Simulation summary

- delafossite CuRhO2 (R-3m), temperature: 300, mass of: O, mass: 40.0: Boltzmann equation in r²SCAN+U, with O's mass set to 40 κ$_C$/(κ$_P$ + κ$_C$) at room temperature (phonon BTE, r2SCAN+U, mass substitution on one element) 0.18 %, relative contribution of four-phonon processes to the scattering of heat-carrying modes at room temperature, from the r²SCAN+U Boltzmann transport equation with the atomic mass of one element modified 18.3 %, mean free path above which phonons carry half of the heat at room temperature (Boltzmann transport equation, r²SCAN+U, altered mass for one element) 69.7 nm, κ$_{lat}$(300 K) along the a axis from the BTE with r2SCAN+U force constants and mass substitution on one element 52.17 W/mK, b-axis lattice thermal conductivity κ$_l$ at room temperature from Boltzmann transport theory in r2SCAN+U, with one element assigned a different mass 52.17 W/mK, phonon thermal conductivity in the c direction at room temperature from the BTE with r2SCAN+U force constants and an artificial mass for one element 45.81 W/mK
- SnGeTe2 (R3m): perturbation theory (r²SCAN) electronic dielectric constant supplied to AMSET 31.8
- FeCo$_3$Si$_8$ (Pm$\bar{3}$m): DFT (r2SCAN) atomic volume 12.6 Å³ per atom
- Li2Pt3Ge (P-3m1): DFT (r2SCAN) mass density 14.04 g/cm^3, energy relative to competing phases 30 meV per atom, E$_{coh}$ per atom 4.63 eV per atom, DOS at the Fermi level 0.54 per eV per atom
- LuGa$_3$ (P6$_3$/mmc): phonons alone in r²SCAN, at 300 K electron mean free path λ at room temperature (r2SCAN) 10.4 nm
- CaYAs$_2$ (R$\bar{3}$m), spin-orbit: if heavy: isotropic Eliashberg theory in r²SCAN superconducting T$_c$ within the isotropic approximation to Eliashberg theory 0.0 K
- Ba3NTe (P63/mmc): r²SCAN+rVV10 atomic volume 31.5 Å³ per atom
- Ag$_2$InGaTe$_2$Se$_2$ (Pc), (012) facet: DFT (r2SCAN) specific surface energy 0.30 J/m²
- Ca$_3$Mg$_6$Sn$_2$Si$_3$ (P6$_3$/m), (10$\bar{1}$2) facet: DFT (r2SCAN) specific surface energy 0.88 J/m²
- SrLaNbVO$_6$ (P2$_1$): DFT (r2SCAN) largest atom-resolved magnetic moment 1.60 μB, μ$_{0M}$ 0.00 T, magnitude of the spin polarization at the Fermi level 0.00 %, energy of the lowest non-ferromagnetic order relative to the ferromagnetic state -81 meV per magnetic atom
- SnSe (P6$_3$/mmc): r²SCAN with spin-orbit coupling E$_{inv}$ (r2SCAN, negative for inverted bands) -1.09 eV
- Mg$_8$GeSb (P4mm), (101) facet: r²SCAN+rVV10 specific surface energy 0.77 J/m²